According to r2SCAN, Mg3Pd2Ag2 (space group C2/m) has a reflectance at 450 nm of 50 %, a reflectance at 550 nm of 78 %, a reflectance at 633 nm of 86 % and a reflectance at 650 nm of 87 %.

At the r2SCAN level, Mg3Ga3Al (space group C2/m) shows a spectral position of the reflectivity minimum of 690 nm and a minimum reflectance of the dip of 59 %.